| compound | space group | case | theory | remark | result |
|---|---|---|---|---|---|
| rhodium aluminide | Pm-3m, #221 | Na substitutional on Rh, element-rich limits at μi = μi(pure element) or where a vacancy formation energy reaches zero, other compounds neglected | optB86b-vdW on r2SCAN geometries | not checked against measurements | solution energy of Na under Rh-rich conditions, relative to bulk Na 3.52 eV; solution energy of Na under Al-rich conditions, relative to bulk Na 1.79 eV |
| titanium disilicide | Cmcm, #63 | Al substitutional on Ti | optB86b-vdW on r2SCAN geometries | not checked against measurements | Al impurity formation energy, referenced to bulk Al and bulk Ti 3.62 eV |
| iridium monosilicide | Pnma, #62 | V_Ir–He complex, He neighbors: 6 Si + 4 Ir, incl. vacancy formation energy, μ(He) from He(g), μ(Ir) from elemental Ir | r2SCAN meta-GGA | not checked against measurements | E_sol (no ZPE) 3.41 eV; ZPE-corrected solution energy 3.51 eV |
| Ta₄N₃ | I4/mmm, #139 | Ga substitutional on Ta, B1-derived structure with ordered vacancies, energetically preferred inequivalent site | PBEsol on r2SCAN geometries | not checked against measurements | Ga impurity formation energy, referenced to bulk Ga and bulk Ta 2.45 eV |
| Ni₂Al₃ | P-3m1, #164 | Y substitutional on Ni, element-rich limits at μi = μi(pure element) or where a vacancy formation energy reaches zero, other compounds neglected | r2SCAN meta-GGA | not checked against measurements | solution energy of Y under Ni-rich conditions, relative to bulk Y 3.39 eV; solution energy of Y under Al-rich conditions, relative to bulk Y 1.80 eV |
| zirconium carbide | Fm-3m, #225 | F at an interstitial site, lowest-energy site, F referenced to HF with H₂ as by-product | r2SCAN+rVV10 on rescaled r2SCAN geometries | not checked against measurements | E_sol (no ZPE) 1.89 eV; dissolution energy with r2SCAN zero-point correction 1.83 eV |
| Mo3Si | Pm-3n | interstitial Ni | optB86b-vdW on r2SCAN geometries | not checked against measurements | E_sol(Ni) vs. bulk Ni 4.47 eV |
| MoP | P-6m2 | Ga on P's site, rich limits set by the pure elements or spontaneous vacancies, ignoring other compounds | RPBE on r2SCAN geometries | not checked against measurements | solution energy of Ga under Mo-rich conditions, relative to bulk Ga 0.23 eV; solution energy of Ga under P-rich conditions, relative to bulk Ga 1.49 eV |
| hafnium diboride | P6/mmm, #191 | Al substitutional on B, element-rich limits at μi = μi(pure element) or where a vacancy formation energy reaches zero, other compounds neglected | optB86b-vdW on r2SCAN geometries | not checked against measurements; may not be converged with the cell's size | solution energy of Al under Hf-rich conditions, relative to bulk Al 2.24 eV; solution energy of Al under B-rich conditions, relative to bulk Al 3.80 eV |
| rhenium | P6₃/mmc, #194 | C bound to a monovacancy, C coordinated by 5 Re, vacancy formation energy included, C from CH₄ releasing H₂ | RPBE on rescaled r2SCAN geometries | not checked against measurements | E_sol (no ZPE) 4.17 eV; dissolution energy with r2SCAN zero-point correction 3.64 eV |
| CoSi2 | Fm-3m | interstitial Nb | PBEsol on r2SCAN geometries | not checked against measurements | E_sol(Nb) vs. bulk Nb 0.17 eV |
| ditungsten carbide | P-31m, #162 | Zr substitutional on W, element-rich limits at μi = μi(pure element) or where a vacancy formation energy reaches zero, other compounds neglected | RPBE on r2SCAN geometries | not checked against measurements | solution energy of Zr under W-rich conditions, relative to bulk Zr -1.25 eV; solution energy of Zr under C-rich conditions, relative to bulk Zr -1.30 eV |
| titanium nitride | Fm-3m, #225 | Be substitutional on N, element-rich limits at μi = μi(pure element) or where a vacancy formation energy reaches zero, other compounds neglected | PBEsol on r2SCAN geometries | not checked against measurements | solution energy of Be under Ti-rich conditions, relative to bulk Be 2.35 eV; solution energy of Be under N-rich conditions, relative to bulk Be 4.89 eV |
| non-crystalline La₂Si₂O₇ | - | one H2 molecule, most stable site in a single supercell, center 2.95 Å from the nearest unperturbed host atom, shortest guest–host distance d(H–O) = 2.68 Å | r2SCAN on r2SCAN+rVV10 geometries | not checked against measurements; a learned potential made the glass | ΔE_sol (free gas → dissolved state, negative if exothermic) -0.13 eV |
| Ir | Fm-3m | Bi on Ir's site | RPBE on r2SCAN geometries | not checked against measurements | E_sol(Bi) vs. bulk Bi 2.82 eV |
| extra Rb atom in porous OSG (SiCOH) with CH3:Si = 2:3 | - | q = 0, ensemble mean over amorphous models, lowest-energy site in each | PBEsol on r2SCAN geometries | not checked against measurements; the glass is a bond-switching model; charge or spin leaves the guest in some cells | E_sol vs. bulk Rb 0.41 eV; solution energy relative to a free Rb atom -0.42 eV |
| trinickel silicide | Pm-3m, #221 | Pt substitutional on Ni | RPBE on r2SCAN geometries | not checked against measurements | Pt impurity formation energy, referenced to bulk Pt and bulk Ni 0.12 eV |
| NiSi2 | Fm-3m | interstitial He, most stable site, He next to 8 Si and 6 Ni, He taken from He gas | RPBE on rescaled r2SCAN geometries | not checked against measurements | E_sol (no ZPE) 1.78 eV; dissolution energy with r2SCAN zero-point correction 1.90 eV |
| Ta5N6 | P63/mcm | Ag on N's site | optB86b-vdW on r2SCAN geometries | not checked against measurements | dissolution energy of Ag with bulk Ag and N₂ as reference states 5.07 eV |
| ZrN | Fm-3m | interstitial Nb | RPBE on r2SCAN geometries | not checked against measurements | E_sol(Nb) vs. bulk Nb 9.79 eV |
| ScAl | Pm-3m, #221 | Ag substitutional on Al, element-rich limits at μi = μi(pure element) or where a vacancy formation energy reaches zero, other compounds neglected | RPBE on r2SCAN geometries | not checked against measurements | solution energy of Ag under Sc-rich conditions, relative to bulk Ag -0.55 eV; solution energy of Ag under Al-rich conditions, relative to bulk Ag 0.32 eV |
| divanadium nitride | P-31m, #162 | Re substitutional on vanadium | PBEsol on r2SCAN geometries | not checked against measurements | Re impurity formation energy, referenced to bulk Re and bulk V 1.71 eV |
| niobium diboride | P6/mmm, #191 | Al substitutional on B | r2SCAN meta-GGA | not checked against measurements; the ideal crystal is unstable in this method | Al impurity formation energy, referenced to bulk Al and bulk B 3.67 eV |
| a-SiOₓ with x = 1.75 and one extra In atom | - | q = 0, ensemble mean over amorphous models, lowest-energy site in each | HSE06 on r2SCAN geometries | not checked against measurements; the glass is a bond-switching model | solution energy relative to a free In atom -0.14 eV |
| TaSi2 | P6222 | Cd on Si's site | r2SCAN meta-GGA | not checked against measurements | Cd impurity formation energy, referenced to bulk Cd and bulk Si 2.14 eV |
| Ti3SiC2 | P63/mmc | Au on Si's site | PBEsol on r2SCAN geometries | not checked against measurements | Au impurity formation energy, referenced to bulk Au and bulk Si 1.00 eV |
| added Mo atom in a-As₂Se₃ | - | charge +5, Fermi level at the gap centre, ⟨lowest-energy site⟩ averaged over the simulation cells | DD-PBE0 on r2SCAN geometries | not checked against measurements; a learned potential made the glass; the guest binds to a flaw of the glass in some cells | solution energy relative to a free Mo atom -2.02 eV |
| Hf | P63/mmc | interstitial Fe | RPBE on r2SCAN geometries | not checked against measurements | E_sol(Fe) vs. bulk Fe 1.56 eV |
| amorphous TiO2 | - | one N2 molecule, at one cell's lowest site, centred 1.77 Å from the nearest atom of the undisturbed glass, closest contact N to O 2.40 Å | rev-vdW-DF2 on r2SCAN+rVV10 geometries | not checked against measurements; a learned potential made the glass; bonds of the glass change | ΔE_sol (free gas → dissolved state, negative if exothermic) 0.97 eV |
| a-SiOₓ with x = 1.5 and one extra Co atom | - | charge -1, Fermi level at the gap centre, ⟨lowest-energy site⟩ averaged over the simulation cells | r2SCAN meta-GGA | not checked against measurements; the glass is a bond-switching model | E_sol vs. bulk Co 2.43 eV; solution energy relative to a free Co atom -2.19 eV |
| cobalt aluminide | Pm-3m, #221 | P at an interstitial site, lowest-energy site, P coordinated by 4 Co and 4 Al, relative to gas-phase P2 | r2SCAN meta-GGA | not checked against measurements; run without spin, though r2SCAN would give the crystal moments; the small cell strains the interstitial, raising its energy | E_sol (no ZPE) 5.37 eV; ZPE-corrected solution energy 5.43 eV |
| normal-density amorphous SiO₂ generated by bond switching | - | one Cl2 molecule, most stable site in a single supercell, center 3.42 Å from the nearest unperturbed host atom, shortest guest–host distance d(Cl–O) = 3.04 Å | PBE0-D3(BJ) on r2SCAN+rVV10 geometries | not checked against measurements; the glass is a bond-switching model | ΔE_sol (free gas → dissolved state, negative if exothermic) -0.58 eV |